First-principles data

- α-cristobalite SiO2(101) with 4.9 single silanols per nm², C atom (bonded to 3 H and C; one of 2 alike) of intact adsorbed AlMe2(OiPr), coverage 0.61 per nm²: r2SCAN ΔSCF on r2SCAN+rVV10 geometries (remark: its lab check passed, but had no case like this) core-level C 1s binding energy (from the vacuum level of the adsorbate-free surface, calibrated to one measured line) 290.04 eV